{"compound": "MgZnSe2", "space_group": "Cm", "method": "SevenNet-0 (machine-learned potential)", "cell volume per atom [Å³ per atom]": 25.3}
{"compound": "In4Se3S", "system": "sheet", "method": "DFT-PBEsol", "remark": "doubtful", "conduction band minimum below the vacuum level [eV]": 4.43}